DFT results

At the optPBE-vdW level, Mn8GaGe3 (Amm2, orthorhombic) shows a density of states within about 0.4 eV of the Fermi level of 1.093 states/eV per atom, a spin polarisation near the Fermi level of -17.83 % and a largest spin moment on one atom of 3.204 μB.
At the MS-PBEl level, Ti2TaSb (P42/mmc, tetragonal) shows a density of states within about 0.4 eV of the Fermi level of 1.240 states/eV per atom.
According to HSE06, a substitutional Co impurity at the Nb site in Nb3Rh (Pm-3n, cubic) (on 1 of 24 sublattice sites) has a density of states within about 0.4 eV of the Fermi level of 0.573 states/eV per atom.
At the PBEsol level, a substitutional Sb impurity at the As site (next to 6 Ti) in TiNbCAs (P-6m2, hexagonal) (on 1 of 8 sublattice sites) shows a density of states within about 0.4 eV of the Fermi level of 0.372 states/eV per atom.
At the PBEsol level, Y6Pd3In22Sn2 (P2, monoclinic) (intermediate pair configuration) shows a density of states within about 0.4 eV of the Fermi level of 0.397 states/eV per atom and an interaction energy of the pair (negative for attraction) of 0.246 eV.
At the PBEsol level, a substitutional Bi impurity at the Nb site in Ca5NbN4F2 (Amm2, orthorhombic) (on 1 of 4 sublattice sites) (remark: doubtful: the cell isn't fully relaxed) shows a density of states within about 0.4 eV of the Fermi level of 0.169 states/eV per atom.
According to r2SCAN-L, Ba3Pd7In2 (C2/m, monoclinic) has a density of states within about 0.4 eV of the Fermi level of 0.439 states/eV per atom.
According to rMS-RPBEl, a substitutional Zr impurity at the Sc site (site 2 of 2) in MgSc4In3 (Pmma, orthorhombic) (on 1 of 16 sublattice sites) has a density of states within about 0.4 eV of the Fermi level of 0.781 states/eV per atom.
At the PBEsol level, a substitutional Zn impurity at the Sn site (site 3 of 3) in Mg6Sn5Bi (C2/m, monoclinic) (on 1 of 10 sublattice sites) shows a density of states within about 0.4 eV of the Fermi level of 0.395 states/eV per atom.
At the r2SCAN level, Ir substituting for Rh in TiRhCo2 (P4/mmm) (1 in 8) shows a density of states within about 0.4 eV of the Fermi level of 1.099 states/eV per atom.
At the r2SCAN level, a substitutional Cd impurity at the Pd site in V2CoPd (P4/mmm, tetragonal) (on 1 of 8 sublattice sites) shows a density of states within about 0.4 eV of the Fermi level of 0.980 states/eV per atom.
At the TASK level, a substitutional La impurity at the W site in WAl5 (P6322, hexagonal) (25% La substitution) shows a density of states within about 0.4 eV of the Fermi level of 0.247 states/eV per atom.
According to HSE06, a neutral Ti-on-Zr antisite in a sheet of Zr2TiTe6 (27-atom cell) (remark: doubtful) has a density of states within about 0.4 eV of the Fermi level of 0.213 states/eV per atom.
According to r2SCAN, a neutral Ni monovacancy in CaNi2Ga (P63/mmc, hexagonal) (calculated in a cell of 32 atoms) has a density of states within about 0.4 eV of the Fermi level of 0.585 states/eV per atom.
At the PBEsol level, a neutral W monovacancy (site 2 of 3) in Ta2NbW3C6 (Cm, monoclinic) (calculated in a cell of 24 atoms) shows a density of states within about 0.4 eV of the Fermi level of 0.425 states/eV per atom.
According to r2SCAN, VW8Mo4 (R-3m, rhombohedral) has a density of states within about 0.4 eV of the Fermi level of 0.443 states/eV per atom.
According to r2SCAN+SOC, a substitutional As impurity at the N site (site 1 of 3) in ScHf5N5 (P-1, triclinic) (on 1 of 15 sublattice sites) has a density of states within about 0.4 eV of the Fermi level of 0.308 states/eV per atom.
According to BEEF-vdW, MgScTiS4 (Imma, orthorhombic) has a density of states within about 0.4 eV of the Fermi level of 0.409 states/eV per atom, a spin polarisation near the Fermi level of 82.59 % and a largest spin moment on one atom of 0.789 μB.
Experimentally, Mn3Si (Fm-3m) has an ordered moment of 1.7 μB (DO3, for Mn, B site, neutron diffraction). According to r2SCAN, Heusler-type trimanganese silicide has a density of states within about 0.4 eV of the Fermi level of 0.680 states/eV per atom, a spin polarisation near the Fermi level of 42.56 % and a largest spin moment on one atom of 2.858 μB.
At the r2SCAN level, neutral Cu on the Al site in PtCu2Al (I-4m2, tetragonal) (calculated in a cell of 32 atoms) shows a density of states within about 0.4 eV of the Fermi level of 0.308 states/eV per atom.
At the r2SCAN level, a substitutional Ni impurity at the Mg site in Mg2Sc6O (Fm-3m, cubic) (on 1 of 8 sublattice sites) shows a density of states within about 0.4 eV of the Fermi level of 1.014 states/eV per atom.
At the r2SCAN+D3(BJ)-ATM level, a substitutional Si impurity at the Ge site (site 2 of 7) in Sn5Ge7 (Cm, monoclinic) (14.3% Si substitution) shows a density of states within about 0.4 eV of the Fermi level of 0.060 states/eV per atom.
According to HSE06, Hf substituting for W in WAs2 (C2/m) (1 in 12) has a density of states within about 0.4 eV of the Fermi level of 0.275 states/eV per atom.
According to PBEsol, neutral As on the Pt site in YPtAs (P63/mmc, hexagonal) (calculated in a cell of 36 atoms) has a density of states within about 0.4 eV of the Fermi level of 0.341 states/eV per atom.
According to SOGGA, a neutral Ta monovacancy in a sheet of NiTa2S6 (calculated in a cell of 27 atoms) has a density of states within about 0.4 eV of the Fermi level of 0.201 states/eV per atom.
According to r2SCAN+SOC, Zr3C2Si (P63/mmc, hexagonal) has a density of states within about 0.4 eV of the Fermi level of 0.279 states/eV per atom.
At the SCAN+rVV10 level, Mg2Y4MnCrB2 (I4/mmm, tetragonal) (remark: doubtful: the average over energy may be far from the value at the Fermi level itself, and can even change the other way) shows a density of states within about 0.4 eV of the Fermi level of 0.529 states/eV per atom.
According to PBEsol, Li8Rh4AlGa3 (P-43m) has a density of states within about 0.4 eV of the Fermi level of 0.309 states/eV per atom and an energy of mixing from Li2RhGa and Li2RhAl in the F-43m structure of -0.802 meV/atom.
At the r2SCAN level, Sc3InO (Pm-3m) shows a density of states within about 0.4 eV of the Fermi level of 0.691 states/eV per atom.
According to PBEsol, In substituting for Ti (site 1 of 6) in Ti5O9 (P-1) (1 in 10) has a density of states within about 0.4 eV of the Fermi level of 0.479 states/eV per atom, a spin polarisation near the Fermi level of 33.24 %, a net spin moment of the cell of 2.75 μB and a largest spin moment on one atom of 0.327 μB.
According to HSE06, Hf4MoPd (P4/mmm) has a density of states within about 0.4 eV of the Fermi level of 0.968 states/eV per atom.
At the LDA level, a substitutional Ta impurity at the Zr site in Zr2IrNi3Si4 (P-4m2, tetragonal) (on 1 of 8 sublattice sites) shows a density of states within about 0.4 eV of the Fermi level of 0.404 states/eV per atom.